First-principles data

| Crystal | System | Functional | Remark | Result |
|---|---|---|---|---|
| a 5-layer stack of BN in Ab Bc Cb Bc Ab stacking | sites lettered from the bottom, anions in capitals | optB86b-vdW | not checked against measurements | interlayer gap d between layers 1 and 2 from the bottom, measured between facing atomic planes 3.259 Å; interlayer gap d between layers 2 and 3 from the bottom, measured between facing atomic planes 3.263 Å; interlayer gap d between layers 3 and 4 from the bottom, measured between facing atomic planes 3.263 Å; interlayer gap d between layers 4 and 5 from the bottom, measured between facing atomic planes 3.259 Å |
| 8-layer 3R-WSe₂ (AbA BcB CaC AbA BcB CaC AbA BcB) | stacking order: bottom → top, anions: uppercase | r²SCAN+rVV10 | - | interlayer gap d between layers 1 and 2 from the bottom, measured between facing atomic planes 3.280 Å; interlayer gap d between layers 2 and 3 from the bottom, measured between facing atomic planes 3.271 Å; interlayer gap d between layers 3 and 4 from the bottom, measured between facing atomic planes 3.268 Å; interlayer gap d between layers 4 and 5 from the bottom, measured between facing atomic planes 3.268 Å; interlayer gap d between layers 5 and 6 from the bottom, measured between facing atomic planes 3.268 Å; interlayer gap d between layers 6 and 7 from the bottom, measured between facing atomic planes 3.271 Å |
| 7-layer MoSe₂ with AbA BcB CaC AbA BcB CaC AbA stacking | stacking order: bottom → top, anions: uppercase | r²SCAN+rVV10 | - | interlayer gap d between layers 1 and 2 from the bottom, measured between facing atomic planes 3.253 Å; interlayer gap d between layers 2 and 3 from the bottom, measured between facing atomic planes 3.243 Å; interlayer gap d between layers 3 and 4 from the bottom, measured between facing atomic planes 3.239 Å; interlayer gap d between layers 4 and 5 from the bottom, measured between facing atomic planes 3.239 Å; interlayer gap d between layers 5 and 6 from the bottom, measured between facing atomic planes 3.242 Å; interlayer gap d between layers 6 and 7 from the bottom, measured between facing atomic planes 3.252 Å |
| a 4-layer stack of WS2 in AbA BaB AcA CaC stacking | sites lettered from the bottom, anions in capitals | rev-vdW-DF2 | not checked against measurements | interlayer gap d between layers 1 and 2 from the bottom, measured between facing atomic planes 3.056 Å; interlayer gap d between layers 2 and 3 from the bottom, measured between facing atomic planes 3.050 Å; interlayer gap d between layers 3 and 4 from the bottom, measured between facing atomic planes 3.056 Å |